At the DFT-PBE level, substitutional silicon on the phosphorus site (Si_P) in ordered InP0.5Sb0.5 (space group #160) (Si doping level: 25%) shows a DOS near E_F (about ±0.4 eV) of 0.200 states/eV per atom.
At the DFT-PBEsol level, Pd6Pt2GeSi7 (space group Pm) shows a DOS near E_F (about ±0.4 eV) of 0.287 states/eV per atom and an E_mix (ref. Pt8GeSi7 and Pd8GeSi7, both Pm) of -8.758 meV per atom.
At the rev-vdW-DF2 level, an isolated sheet of PbBr2 (space group #64) (2 ML) shows an average nearest-neighbor distance ⟨d_NN⟩ of 3.052 Å, a vertical distance between the top and bottom atoms of 9.941 Å and an avg. interlayer spacing of 6.530 Å.
According to SevenNet-l3i5 (machine-learned potential), LaY (space group #187) has an average volume per atom of 35.0 Å^3/atom.